DFT (r2SCAN) gives the (001) surface of Na2MgPb (P4/nmm) a surface energy of 0.5 J/m².
r2SCAN+rVV10 gives the (30-1) surface of CdZn2TeSe2 (Cc) a surface energy of 0.4 J/m².
DFT (r2SCAN) gives the (311) surface of TiV2In (Fm-3m) a surface energy of 1.8 J/m².
DFT (r2SCAN) gives the (102) surface of Sc2PtAl (P4/mmm) a surface energy of 1.3 J/m².
DFT (PBEsol) predicts that the (001) surface of Be2Nb2O7 (P-1) has a surface energy of 0.8 J/m².
r2SCAN+rVV10 predicts that the (21-31) surface of S (R-3) has a surface energy of 0.2 J/m².
DFT (PBEsol) gives the (11-22) surface of MnFeB (P6_3mc) (without spin polarization) a surface energy of 3.5 J/m².
DFT (r2SCAN) predicts that the (20-1) surface of Zr4RuSi4 (C2/m) has a surface energy of 2.0 J/m².